At the r2SCAN meta-GGA level, Lu2GeO5 (space group P21/c) shows a shear modulus of 59.3 GPa, a Young's modulus of 155 GPa, a Poisson ratio of 0.31, a density of 8.14 g/cm³, a hydrostatic bulk modulus of 127 GPa and a universal anisotropy index of 1.3.

According to r2SCAN meta-GGA, Hf4AlAs (space group I422, No. 97) has a shear modulus of 89.2 GPa, a Young's modulus of 219 GPa, a Poisson ratio of 0.23, a density of 11.6 g/cm³, a hydrostatic bulk modulus of 135 GPa and a universal anisotropy index of 0.13.